Simulation summary

Compound  Space group  experiment  Theory  Result
FePd<sub>2</sub>Pt<sub>2</sub>  #8  -  r²SCAN  density 14.91 g/cc; average nearest-neighbor distance 2.719 Å; a-axis length 8.669 Å; cell parameter along the b axis 3.898 Å; lattice parameter c 6.132 Å; angle β between the conventional lattice vectors a and c 134.9 deg
Sn<sub>3</sub>Si<sub>2</sub>C  #8  -  r²SCAN  density 5.449 g/cc; average nearest-neighbor distance 2.222 Å; a-axis length 15.01 Å; cell parameter along the b axis 3.118 Å; lattice parameter c 5.969 Å; angle β between the conventional lattice vectors a and c 112.2 deg
BaSr<sub>2</sub>IrO<sub>6</sub>  #12  -  HSE  density 6.301 g/cc; average nearest-neighbor distance 2.109 Å; a-axis length 10.20 Å; cell parameter along the b axis 5.980 Å; lattice parameter c 6.100 Å; angle β between the conventional lattice vectors a and c 121.7 deg
HfTiTe<sub>3</sub>  #11  -  r²SCAN  density 7.523 g/cc; average nearest-neighbor distance 2.802 Å; a-axis length 7.161 Å; cell parameter along the b axis 3.953 Å; lattice parameter c 9.828 Å; angle β between the conventional lattice vectors a and c 104.8 deg
CoNiPt2Se8  P1  -  r2SCAN+rVV10  density 8.156 g/cc; average nearest-neighbor distance 2.406 Å; a-axis length 8.052 Å; cell parameter along the b axis 8.112 Å; lattice parameter c 8.851 Å; average distance from Co to its 6 nearest neighbors 2.377 Å
W4Te5S3  Cm  -  r2SCAN+rVV10  density 8.854 g/cc; average nearest-neighbor distance 2.535 Å; a-axis length 28.22 Å; cell parameter along the b axis 3.392 Å; lattice parameter c 5.827 Å; angle β between the conventional lattice vectors a and c 98.85 deg
Y2CBrCl  P1  -  HSE06+D3  density 4.388 g/cc; average nearest-neighbor distance 2.634 Å; a-axis length 6.433 Å; cell parameter along the b axis 6.434 Å; lattice parameter c 9.888 Å; average distance from Br to its 3 nearest neighbors 2.889 Å
SrCaCu4O6  Pmm2  -  GGA-PBEsol  density 5.239 g/cc; average nearest-neighbor distance 1.966 Å; a-axis length 3.960 Å; cell parameter along the b axis 10.97 Å; lattice parameter c 3.485 Å; average distance from Sr to its 8 nearest neighbors 2.622 Å
Ba<sub>2</sub>SrInGaSn<sub>2</sub>  #1  -  r²SCAN  density 5.252 g/cc; average nearest-neighbor distance 3.084 Å; a-axis length 6.924 Å; cell parameter along the b axis 6.925 Å; lattice parameter c 10.96 Å; average distance from Ba to its 7 nearest neighbors 3.620 Å
Rh4PdPt3O8  R-3m  -  r²SCAN  density 10.68 g/cc; average nearest-neighbor distance 2.007 Å; a-axis length 6.027 Å; lattice parameter c 18.26 Å; average distance from Pd to its 2 nearest neighbors 2.006 Å; average distance from Pt to its 2 nearest neighbors 1.998 Å
LuScTa<sub>2</sub>O<sub>8</sub>  #3  -  r²SCAN  density 8.102 g/cc; average nearest-neighbor distance 1.966 Å; a-axis length 4.919 Å; cell parameter along the b axis 5.714 Å; lattice parameter c 5.180 Å; angle β between the conventional lattice vectors a and c 92.49 deg
Cu2ZrTe3  C2/m  -  GGA-PBEsol  density 6.938 g/cc; average nearest-neighbor distance 2.610 Å; a-axis length 20.16 Å; cell parameter along the b axis 4.004 Å; lattice parameter c 7.205 Å; angle β between the conventional lattice vectors a and c 98.31 deg
BaSr3Zn8Al2Sn6  Fmm2  -  r²SCAN  density 5.961 g/cc; average nearest-neighbor distance 2.850 Å; a-axis length 9.047 Å; cell parameter along the b axis 9.056 Å; lattice parameter c 22.98 Å; average distance from Ba to its 16 nearest neighbors 3.571 Å
Zr12O3N  P312  -  r²SCAN  density 6.639 g/cc; average nearest-neighbor distance 2.290 Å; a-axis length 5.684 Å; lattice parameter c 10.34 Å; average distance from O to its 6 nearest neighbors 2.300 Å; average distance from N to its 6 nearest neighbors 2.278 Å
Co<sub>2</sub>Ni<sub>3</sub>  #139  Co0.4Ni0.6 (alloy, Fm-3m): density = 9 g/cm³ (film, electrodeposited)  r²SCAN  density 9.219 g/cc; average nearest-neighbor distance 2.441 Å; average distance from Ni to its 12 nearest neighbors 2.465 Å
Nb<sub>2</sub>MoW<sub>3</sub>Cr<sub>2</sub>N<sub>4</sub>  #107  -  GGA-PBEsol  density 11.77 g/cc; average nearest-neighbor distance 2.080 Å; a-axis length 4.295 Å; lattice parameter c 15.19 Å; average Mo nearest-neighbor distance 2.155 Å; average W nearest-neighbor distance 2.047 Å